MgO (space group Fm-3m), Al on Mg's site next to Ti on Mg's site, charge +1, spin 1, about C2v symmetry, nucleus: Mg with 6 O at 2.09 to 2.30 Å, 2.98 Å from the atom with the most spin, mean of 2 alike | HSE (remark: the isotropic part lacks core polarization) | A_iso(²⁵Mg) 0.34 MHz | anisotropic ²⁵Mg hyperfine coupling constant b (A∥ = a + 2b) -0.21 MHz